Computed values

r2SCAN predicts that Cu2Ag3Co(100) (space group #12) (8.2 Å thick film) has a work function of 4.34 eV.
r2SCAN predicts that a 2D sheet of CrTa2S5Se (space group #8) (2L) (remark: doubtful) has a work function of 5.79 eV.
PBEsol predicts that a neutral V_Sc center in CoSc2Si2 (space group #127) (pure-element reservoirs, 30-atom supercell) has a formation energy of 3.46 eV.
PET-OMAD-S (machine-learned potential) predicts that ordered In0.4Al0.6P0.6As0.4 (space group #8) has a volume of 23.2 Å³ per atom.
PBEsol gives ZnCuHfMg (space group #216) a volume of 16.1 Å³ per atom.
HSE06 gives a neutral V_Ga center in Al2GaP3 (space group #186) (36-atom supercell) (remark: doubtful: the moment doesn't fit the electron count, so bands are partly filled on this k-mesh) a computed widest gap near the Fermi level of 1.179 eV, a computed gap between filled and empty levels of 0.000 eV, a net spin moment of the cell of 2 μB and a largest spin moment on one atom of 0.319 μB.
PBEsol predicts that Sr2N2Cl (space group #15) has a volume of 19.2 Å³ per atom.
HISS predicts that a neutral Ca_i center in ordered Ba0.75Ca0.25 (space group #225) (32-atom supercell) has a density of states within about 0.4 eV of the Fermi level of 1.233 states/eV per atom.
HSE06 predicts that ZnSnSe2 (space group #59) has a computed widest gap near the Fermi level of 0.520 eV and a computed gap between filled and empty levels of 0.520 eV.
HSE06 gives a S_As center in Ga3CuAs2Te2 (space group #115) (1-in-8 replacement) (remark: doubtful: it includes the strain energy of another functional's geometry) a substitution energy of 0.80 eV.
r2SCAN predicts that a Te_In center in zinc-blende InAs (space group #216) (1-in-16 replacement) (remark: doubtful) has a substitution energy of 3.00 eV.
rMS-RPBEl gives a Hg_Ag center in stannite-type SnZnAg2S4 (1-in-8 replacement) a computed widest gap near the Fermi level of 0.275 eV and a computed gap between filled and empty levels of 0.000 eV.
WC gives SnAs(100) (space group #107) (9.9 Å thick film) a work function of 4.66 eV.
r2SCAN gives ordered Ag2Te0.5Se1.5S (space group #8) a formation energy of -0.03 eV per atom.
BLYP gives Al2Ca3Si2(010) (space group #71) (11.1 Å thick film) a density of states within about 0.2 eV of the Fermi level of 0.389 states/eV per atom.
OFR2 predicts that ordered Sb2Se0.5Te2.5 (space group #44) has a density of states within about 0.4 eV of the Fermi level of 0.610 states/eV per atom.